Within rev-vdW-DF2, orthorhombic PtSi is found to have a DOS near EF (about ±0.2 eV) of 0.225 states/eV per atom. Within PBE, tetragonal Fe-Cu-Ni compound Fe₂CuNi (P4/mmm) is found to have a DOS near EF (about ±0.2 eV) of 0.747 states/eV per atom, a Fermi velocity averaged over the Fermi surface of 3.772 10⁵ m/s, a spin polarisation of the electronic states near the Fermi level of -52.41 % and a largest local magnetic moment (spin contribution) of 2.642 μ_B. Within LDA, the (110) surface of tetragonal titanium vanadium carbide (TiVC₂) (P4/mmm) (12.6-Å-thick slab) is found to have a DOS near EF (about ±0.2 eV) of 0.349 states/eV per atom. L10 TiGa (P4/mmm) was studied in SCAN, where its DOS near EF (about ±0.2 eV) equals 0.587 states/eV per atom and its Fermi velocity averaged over the Fermi surface equals 4.943 10⁵ m/s. Within r²SCAN, the (110) surface of cubic copper selenide (CuSe) (F4̄3m) (9.6-Å-thick slab) is found to have a DOS near EF (about ±0.2 eV) of 0.752 states/eV per atom. tetragonal lithium cobalt arsenide (LiCoAs) (P4/nmm) was studied in PBEsol, where its DOS near EF (about ±0.2 eV) equals 0.718 states/eV per atom. Within PBE, a (0001) film of In (about 8 Å thick, with Ge for the outermost In) is found to have a DOS near EF (about ±0.2 eV) of 0.675 states/eV per atom. Within r²SCAN, the (101̄0) hcp Al surface (4.9-Å-thick slab) is found to have a DOS near EF (about ±0.2 eV) of 0.417 states/eV per atom. Within PBE, rock-salt ZrC (Fm-3m) is found to have a DOS near EF (about ±0.2 eV) of 0.150 states/eV per atom and a Fermi velocity averaged over the Fermi surface of 5.620 10⁵ m/s. Within WC, the (112̄0) hexagonal YSi₂ surface (8.1-Å-thick slab) (remark: doubtful) is found to have a DOS near EF (about ±0.2 eV) of 0.299 states/eV per atom. the (112̄0) hexagonal Ba-Na compound BaNa₉ surface (P6̄m2) (7.8-Å-thick slab) was studied in WC, where its DOS near EF (about ±0.2 eV) equals 0.549 states/eV per atom. Within PBE, the (112̄0) rhombohedral TiTaCAl surface (R3m) (7.7-Å-thick slab) is found to have a DOS near EF (about ±0.2 eV) of 0.613 states/eV per atom. The (110) surface of PtNiGeSi (P4mm) (7.1 Å film) was studied in PBE, where its DOS near EF (about ±0.2 eV) equals 0.355 states/eV per atom. Within r2SCAN+rVV10, orthorhombic manganese ruthenium phosphide (MnRuP₂) (Pmc2₁) is found to have a DOS near EF (about ±0.2 eV) of 0.327 states/eV per atom, a spin polarisation of the electronic states near the Fermi level of -52.96 % and a largest local magnetic moment (spin contribution) of 1.442 μ_B. The (112̄0) surface of hexagonal molybdenum nitride (MoN) (P6₃/mmc) (7.1-Å-thick slab) was studied in PBEsol, where its DOS near EF (about ±0.2 eV) equals 0.602 states/eV per atom. Within WC+SOC, the (0001) trigonal Li-Ag compound LiAg₂ surface (P3̄m1) (6.9-Å-thick slab) is found to have a DOS near EF (about ±0.2 eV) of 0.317 states/eV per atom. Within PBEsol, the (001) surface of MnP-type NiSi (Pnma) (8.3 Å film) is found to have a DOS near EF (about ±0.2 eV) of 0.430 states/eV per atom. The (111) surface of Cr (Im-3m) (4.1 Å film) was studied in r²SCAN, where its DOS near EF (about ±0.2 eV) equals 0.733 states/eV per atom. The (101̄0) surface of hexagonal yttrium silver silicide (YAgSi) (P6̄2m) (18.0-Å-thick slab) was studied in PBE, where its DOS near EF (about ±0.2 eV) equals 0.216 states/eV per atom. the (0001) hexagonal close-packed Ag surface (9.5-Å-thick slab) was studied in vdW-DF-C09, where its DOS near EF (about ±0.2 eV) equals 0.295 states/eV per atom. Within r²SCAN, the (110) surface of tetragonal strontium palladium bismuth phosphide (SrPd₂BiP) (I4mm) (8.9-Å-thick slab) (remark: doubtful: the cells may differ in a second way, such as a distortion that only some of them made, so their differences needn't come from the stated change) is found to have a DOS near EF (about ±0.2 eV) of 0.347 states/eV per atom. The (110) surface of TaVRu2 (P4/mmm) (8.3 Å film) was studied in rSCAN, where its DOS near EF (about ±0.2 eV) equals 1.016 states/eV per atom. cubic lead germanide (PbGe) (F4̄3m) was studied in PBE, where its DOS near EF (about ±0.2 eV) equals 0.196 states/eV per atom and its Fermi velocity averaged over the Fermi surface equals 7.951 10⁵ m/s. rock-salt InP (Fm-3m) was studied in rSCAN, where its DOS near EF (about ±0.2 eV) equals 0.483 states/eV per atom and its Fermi velocity averaged over the Fermi surface equals 7.109 10⁵ m/s. the (110) fcc Ni surface (6.2-Å-thick slab) was studied in PBEsol, where its DOS near EF (about ±0.2 eV) equals 1.893 states/eV per atom, its spin polarisation of the electronic states near the Fermi level equals -81.29 % and its largest local magnetic moment (spin contribution) equals 0.800 μ_B. Within LDA (VWN), a 2D sheet of 2H-TaS₂ (P6₃/mmc) (2-layer) is found to have a DOS near EF (about ±0.2 eV) of 0.756 states/eV per atom. A (100)-cut slab of Fe-Co-Ni compound FeCoNi (thickness ≈ 12 Å, indexed as {0001} in the underlying hexagonal cell, Mn substituted for the outermost Co) was studied in LDA (remark: doubtful), where its DOS near EF (about ±0.2 eV) equals 1.489 states/eV per atom, its spin polarisation of the electronic states near the Fermi level equals -7.87 % and its largest local magnetic moment (spin contribution) equals 1.327 μ_B. Within PBE, the (010) surface of orthorhombic tantalum tungsten oxide (TaWO₄) (Cmmm) (7.1-Å-thick slab) is found to have a DOS near EF (about ±0.2 eV) of 0.400 states/eV per atom. Within revPBE, the (010) surface of orthorhombic titanium silicide (TiSi) (Cmmm) (4.1-Å-thick slab) is found to have a DOS near EF (about ±0.2 eV) of 0.521 states/eV per atom. Within AM05, NiCuAl2 (P4/mmm) is found to have a DOS near EF (about ±0.2 eV) of 0.225 states/eV per atom and a Fermi velocity averaged over the Fermi surface of 8.780 10⁵ m/s. the (110) cubic Li-Au compound Li₃Au surface (Fm3̄m) (13.2-Å-thick slab) was studied in PBEsol, where its DOS near EF (about ±0.2 eV) equals 0.348 states/eV per atom. Within r2SCAN+SOC, the (100) orthorhombic ordered Zr₀.₅Ti₀.₅Si surface (Pmn2₁) (5.5-Å-thick slab) is found to have a DOS near EF (about ±0.2 eV) of 0.462 states/eV per atom.